formula & system & method & remark & nuclear quadrupole coupling constant C_Q of ⁷¹Ga [MHz] \\
\hline
amorphous Ga-Zn oxide (Ga:Zn = 5:1) & Ga atom (bonded to 4 O; 2.81 Å from the defect) at an O vacancy holding one H (charge +1; as H on metal; the missing O was bonded to 2 Ga and 1 Zn; nearest metals Ga at 1.6 Å, Zn at 2.3 Å, Ga at 2.8 Å, Ga at 2.8 Å and Ga at 3.2 Å) & HSE06 on r2SCAN geometries & such values missed their lab check; a learned potential made the glass & 30.0 \\